Calculated properties

Crystal	System	Method	Remark	net areal density of Cu atoms added per cycle at 300 °C [atoms/nm²]
thermal ALD of Cu on Cu(111) from Cu(acac)2, then Al(CH3)3	doses: 10 Pa for 2 s then 100 Pa for 10 s, with 5 s purges, acac: acetylacetonate	a mean-field microkinetic model on rev-vdW-DF2 (worse than guessing on published processes)	this model missed its lab check; the precursor already loosens a ligand as it lands; the model has no sink for the precursor's carbon, so any that stays limits growth; self-limited growth, with solid Al2O3 favoured	1.4